Calculations on an N dangling bond (backed by two Si) with added H near the interface of Si4O5N2 on Si(001) (3.7 Å into the amorphous Si4O5N2 from interface 2) with r2SCAN (remark: one site in one model; this method missed its lab check) yield a relaxed N-H bond length, charge 0 of 1.011 Å, a harmonic N-H stretch wavenumber, charge state 0 of 3575 cm⁻¹, an anharmonic ν(N-H), q = 0 of 3434 cm⁻¹, a harmonic N-D stretch wavenumber at charge state 0 of 2612 cm⁻¹ and an anharmonic N-D LVM wavenumber, q = 0 of 2537 cm⁻¹.